First-principles data

Na3Al(HPO4)(PO4)(OH) [C2/m] by r²SCAN → highest phonon frequency ω_max 3777 1/cm, zone-center wavenumber ν_LO of the highest longitudinal mode 3777 1/cm, arithmetic mean of the phonon frequencies 600 1/cm, first-moment Debye temperature 1151 K, width of the largest phonon bandgap 1646 1/cm, vibrational zero-point energy 111.6 meV per atom
Dy4CrGa12 [Im-3m] by r²SCAN → highest phonon frequency ω_max 243 1/cm, arithmetic mean of the phonon frequencies 132 1/cm, first-moment Debye temperature 254 K, width of the largest phonon bandgap 55 1/cm, vibrational zero-point energy 24.6 meV per atom, specific heat at constant volume at 298 K 0.265 J/g·K
Mn(BF4)2 [Pnma] by r²SCAN+U (remark: has imaginary modes) → highest phonon frequency ω_max 1242 1/cm, zone-center wavenumber ν_LO of the highest longitudinal mode 1242 1/cm
monoclinic La2 O6 Pt1 Zn1 [P21/c] by r²SCAN → highest phonon frequency ω_max 651 1/cm, zone-center wavenumber ν_LO of the highest longitudinal mode 639 1/cm, arithmetic mean of the phonon frequencies 301 1/cm, first-moment Debye temperature 577 K, width of the largest phonon bandgap 32 1/cm, vibrational zero-point energy 56.0 meV per atom
trigonal manganese disulphide [P-3m1] by r²SCAN+rVV10 (remark: may be too low, without LO-TO splitting) → highest phonon frequency ω_max 399 1/cm
NaGaH4 [Cmcm] by r²SCAN → highest phonon frequency ω_max 1924 1/cm, zone-center wavenumber ν_LO of the highest longitudinal mode 1922 1/cm, arithmetic mean of the phonon frequencies 718 1/cm, first-moment Debye temperature 1377 K, width of the largest phonon bandgap 896 1/cm, vibrational zero-point energy 133.5 meV per atom
rhombohedral NdOF [R-3m] by r²SCAN → highest phonon frequency ω_max 554 1/cm, zone-center wavenumber ν_LO of the highest longitudinal mode 554 1/cm, arithmetic mean of the phonon frequencies 274 1/cm, first-moment Debye temperature 526 K, width of the largest phonon bandgap 0 1/cm, vibrational zero-point energy 51.0 meV per atom
orthorhombic Ag1 Cs2 Nb1 S4 [Fddd] by r²SCAN+rVV10 → highest phonon frequency ω_max 442 1/cm, zone-center wavenumber ν_LO of the highest longitudinal mode 440 1/cm, arithmetic mean of the phonon frequencies 165 1/cm, first-moment Debye temperature 316 K, width of the largest phonon bandgap 146 1/cm, vibrational zero-point energy 30.6 meV per atom